Calculated properties

| Crystal | Symmetry | System | Theory | Remark | Result |
|---|---|---|---|---|---|
| Cl on O's site in amorphous Ga-Zn oxide (Ga:Zn = 5:1) | - | at an O site originally bonded to Ga at 1.83 Å, Ga at 1.84 Å, Ga at 1.92 Å | DD-PBE0 | a learned potential made the glass; not checked against measurements; one site in one model | reaction energy of filling the O vacancy (negative if favourable) (from ½Cl2, charge 0 when empty and +1 when filled, Fermi level at the conduction band minimum) 0.86 eV; reaction energy of filling the O vacancy (negative if favourable) (from ½Cl2, charge +2 when empty and +1 when filled, Fermi level at the conduction band minimum) -2.79 eV |
| non-crystalline HfO2 with 6.7 surface OH groups per square nanometer | - | reaction O-H* + SiPh(OMe)3 → O-SiPh(OMe)2* + MeOH (SiPh(OMe)3 = trimethoxy(phenyl)silane), A = 1.19 nm², P = 10 Pa | transition-state theory on r²SCAN+rVV10 | this method missed its lab check on sticking probabilities; includes a surface proton's move; one patch of a glass that a learned potential made; the saddle covers only part of the step | log10 of the net rate per site in s⁻¹, ignoring competing reactions (150 °C) 4.1; log10 of the net rate per site in s⁻¹, ignoring competing reactions (250 °C) 4.0; log10 of the net rate per site in s⁻¹, ignoring competing reactions (350 °C) 3.0; log10 of the net rate per site in s⁻¹, ignoring competing reactions (450 °C) 2.0 |
| B-doped wurtzite Al0.67Sc0.33N with B on 12.5% of cation sites | - | zero stress, one Al26Sc16B6N48 special quasirandom structure (SQS) | HSE06 | - | longitudinal sound speed along c at open circuit 8.06 km/s |
| α-Al2O3 | R-3c | vacancy–carbon complex (Va_{Al}–C_{Al}), charge -1, spin 1/2, about C1 symmetry, nucleus: O with 4 Al at 1.86 to 2.05 Å, 2.32 Å from the atom with the most spin | PBEsol on HSE06 geometries | - | isotropic ¹⁷O hyperfine coupling a -15.8 MHz; axial ¹⁷O hyperfine coupling b (A∥ = a + 2b) -19.0 MHz; quadrupole coupling eQVzz/h of ¹⁷O 2.81 MHz; net spin on the atom (in its Voronoi cell) 0.116 electrons |
| α-quartz SiO2 | P3221 | bromine on the oxygen site, charge +1, atom: O with 2 Si at 1.58 to 1.65 Å, 3.2 Å from the defect | r²SCAN ΔSCF | such values missed their lab check | core-level O 1s binding-energy shift (relative to the perfect crystal) 1.35 eV; initial-state part of the O 1s shift (relative to the perfect crystal) 1.49 eV; final-state (screening) part of the O 1s shift (relative to the perfect crystal) -0.14 eV |
| unimolecular decomposition Sc(OH)2⁻ → OH + Sc(OH)⁻ in vacuum | - | - | ωB97M-V//ωB97X-D3(BJ) | not checked against measurements | dissociation energy at 0 K 5.21 eV |
| interstitial O solute at the 48.9° asymmetric Σ51 GB, (1 -4 0)/(-10 -2 7), in bcc Mo | - | site ranked 36 of 121 by stability with a machine-learned interatomic potential (1 = most stable), 0.81 solute atoms/nm² | r²SCAN + Landauer transport | this method missed its lab check on pure metals' clean boundaries | specific resistance added to the clean boundary's 0.049 fΩ m²; specific resistance 1.07 fΩ m²; mean electron reflection probability (incident from the (1 -4 0) grain) 57.5 %; mean electron reflection probability (incident from the (-10 -2 7) grain) 55.4 %; Landauer conductance per area 0.5285 ×10¹⁵ S/m² |
| first transition state in the aqueous cleavage of the Hf-N bond of Hf(NH2)3-NHHf(NH2)3 (a cluster model of a nitrogen-rich nitride of Hf) by HCl | - | 3 further explicit waters, etchant at 1 mol/L, its parts already together, a path on which the metal first binds the new group; at this point: Hf-Cl forms | B3LYP-D4/C-PCM | the vibrations don't confirm a saddle | Hf-N distance (bond to the leaving group) 2.271 Å; magnitude of the imaginary frequency 29 cm-1; Hf-Cl distance (forming bond) 3.929 Å; angle between the forming bond and the bond to the leaving group 97 degrees |
| amorphous indium-gallium oxide (1:1 In:Ga) | - | O atom (bonded to 3 Ga; 2.65 Å from the defect) at an O vacancy holding one H (charge +1; as H on metal; the missing O was bonded to 2 In and 2 Ga; nearest metals In at 2.2 Å, Ga at 2.4 Å, Ga at 2.4 Å, In at 2.8 Å and Ga at 3.4 Å) | LAK on r²SCAN geometries | such values missed their lab check; a learned potential made the glass | quadrupole coupling C_Q of ¹⁷O 3.86 MHz |
| gas-phase reaction H2O + SiH(OSiH3)3 → H2 + Si(OH)(OSiH3)3 | - | second reactant: a molecular model of a hydride; surface modeled: silica | ωB97X-D3(BJ) | - | activation entropy at 298 K and 1 bar (from separated reactants, singlet path) -158.2 J/(mol K); zero-point contribution to the activation enthalpy (from separated reactants, singlet path) -1.4 kJ/mol |
| OSG network (SiCOH) of composition Si30C10O55H30 with a third as many CH3 groups as silicon atoms | - | one NO molecule, most stable site in a single supercell, center 2.82 Å from the nearest unperturbed host atom, shortest guest–host distance d(O–H) = 2.70 Å | PBE0-D3(BJ) on r²SCAN+rVV10 geometries | not checked against measurements; the glass is a bond-switching model; the search can miss sites where the gas takes an electron or reacts | solution energy (from the free gas, negative if bound) -0.24 eV |
| N(CH3)2/γ-TiAl(110) (Al-terminated) | - | supercell area of 1.37 nm² | rev-vdW-DF2 | - | work function (2.9 per nm²) 3.27 eV; mean Bader charge per adsorbate (2.9 per nm²) -0.95 e; work function (3.7 per nm²) 3.38 eV; mean Bader charge per adsorbate (3.7 per nm²) -0.92 e; work function (4.4 per nm²) 3.45 eV; mean Bader charge per adsorbate (4.4 per nm²) -0.89 e |